r²SCAN run on In segregant at the Ti-terminated Ir(111)/TiN(111) coincidence interface, minimum-energy site, areal solute density 1/1.02 nm⁻², commensurate 16:13 surface cells, θ = 13.9°, ε(TiN) = 0.8%, 0.8% (remark: an idealized interface, with no sites tried inside the TiN) finished: shortest In–Ir interatomic distance involving the solute = 2.75 Å, Q_Bader(In solute) = 0.98 e, local magnetic moment of the In solute from Hirshfeld analysis = 0.00 μB, Voronoi polyhedral volume of the In solute atom = 15.6 Å3